{"compound": "B1 Ni2 P2 Y1", "space_group": "I4/mmm, no. 139", "method": "r²SCAN", "magnetic moment [μB/atom]": 0.00}
{"compound": "HfTiCr2Ge2", "space_group": "P-62m", "method": "r²SCAN", "magnetic moment [μB/atom]": 0.63}
{"compound": "Br4 Co1 Cu1 Se2", "space_group": "C2, no. 5", "method": "r2SCAN+rVV10", "magnetic moment [μB/atom]": 0.00}
{"compound": "Cl3 Ge1 K1 Sr3", "space_group": "I4mm, no. 107", "method": "HSEsol", "magnetic moment [μB/atom]": 0.00}
{"compound": "Na2 O6 Sn1 Te1", "space_group": "P21/c, no. 14", "method": "r²SCAN", "magnetic moment [μB/atom]": 0.00}
{"compound": "perovskite CaTcO3", "method": "r²SCAN", "magnetic moment [μB/atom]": 0.00}
{"compound": "Cu1 K1 O6 V2", "space_group": "C2/c, no. 15", "method": "r²SCAN", "magnetic moment [μB/atom]": 0.00}
{"compound": "La2 Rh2 Sn1", "space_group": "P4/mbm, no. 127", "method": "GGA-PBE", "magnetic moment [μB/atom]": 0.00}